Calculated properties

Pd3PtAl3Ge in R3 | r2SCAN meta-GGA | states at Fermi level with spin-orbit coupling: 0.23 per eV per atom
Hf2Ni21B6 in Fm-3m | r2SCAN meta-GGA | field gradient Vzz (Hf): 0.00 ×10²¹ V/m² | field gradient Vzz (B): 0.24 ×10²¹ V/m² | field gradient's asymmetry (B): 0.00 | quadrupole coupling size (B): 0.239 MHz | highest NQR line (B): 0.120 MHz
Sr2CaZn9 in R-3m | r2SCAN meta-GGA | resistivity times mean free path along worst axis: 17.7 ×10⁻¹⁶ Ω m²
CsF3 in R-3m | HSE06 hybrid DFT | theoretical band gap: 4.06 eV
SrNiRuP₂ in I4̄m2, tetragonal | r2SCAN meta-GGA | nearest neighbours (Ni–P): 2.29 Å | nearest neighbours (Ru–P): 2.29 Å | nearest neighbours (Sr–P): 3.24 Å
BaS₃ in Aea2, orthorhombic | r2SCAN+rVV10 | hole mass (along b): 0.74 m_e | hole mass (along a): 0.80 m_e | hole mass (along c): 1.1 m_e
Ba₃LaInW₂O₁₂ in R3m, rhombohedral | r2SCAN meta-GGA | mean Bader basin volume (Ba): 21.0 Å³ | mean Bader basin volume (La): 19.4 Å³ | mean Bader basin volume (In): 10.8 Å³ | mean Bader basin volume (W): 8.5 Å³ | mean Bader basin volume (O): 12.6 Å³
Ba₃Ag₂Zn₂Sb₄ in P3̄m1, trigonal | r2SCAN+rVV10 | field gradient Vzz (Ag): 18.8 ×10²¹ V/m² | field gradient's asymmetry (Ag): 0.00 | field gradient Vzz (Zn): -0.97 ×10²¹ V/m² | field gradient's asymmetry (Zn): 0.00 | quadrupole coupling size (Zn): 2.86 MHz | highest NQR line (Zn): 0.857 MHz
K₃VO₃S in P2₁/m, monoclinic | r2SCAN meta-GGA | gap slope with pressure: 25.3 meV/GPa | theoretical gap slope with log volume: -0.56 eV | theoretical least direct gap slope with log volume: -0.69 eV | hydrostatic bulk modulus: 22.2 GPa
CuSbF₇ in Imma, orthorhombic | HSE06 hybrid DFT | theoretical least direct gap: 4.92 eV | theoretical band gap with spin-orbit coupling: 4.87 eV
ScFe₂Ge₂ in I4/mmm, tetragonal | r2SCAN meta-GGA | unscreened plasma energy of free electrons: 3.78 eV | least unscreened plasma energy over polarisations: 3.69 eV | lowest plasmon: 17.36 eV | plasmonic quality −ε1/ε2 at 633 nm: 0.08 | sunlight absorbed by an opaque piece: 46 % | daylight through a 10 nm film: 30 %
Ba₃MnTi₂O₈ in P3̄m1, trigonal | r2SCAN+U | Curie Weiss temperature: 3.1 K